Within HSE06-D3(BJ)//r2SCAN+rVV10, the etch step (*Si)SiH3 + HF(g) → *SiH + SiH3F(g) (HF breaking the last Si-Si back bond) on Si(111) with one H bonded to every outermost Si atom (1.15 nm² supercell) (remark: not checked against measurements) is found to have an initial-state adsorption energy E$_{ads}$ (negative values indicate binding) of -0.14 eV, an energy change of reaction, separated reactants to products after desorption of -0.70 eV, an energy change from the separated reactants to the products as adsorbed, desorption not included of -0.87 eV and an energy of the desorbed gaseous product relative to its adsorbed state of 0.17 eV.

Within rev-vdW-DF2//r2SCAN+rVV10, the reaction O-WF5* + AlHMe2 → O-WHF4* + AlMe2F (ligand swap with a co-reactant; following O-H* + WF6 → O-WF5* + HF; the grafted W is bonded to one O of the surface) on hydroxylated α-cristobalite SiO$_{2}$(101) with 4.9 single silanols per nm² (1.63 nm² supercell) (remark: not checked against measurements) is found to have a binding energy before reaction (negative if bound) of -1.20 eV, an energy change on going from the separated reactants to the separated products of -0.30 eV, a reaction energy at the most stable site found, from separated reactants to separated products of -0.30 eV, an E$_{rxn}$ with the gaseous product still adsorbed, relative to the separated reactants of -1.62 eV and an energy needed to release the adsorbed product into the gas phase of 1.32 eV.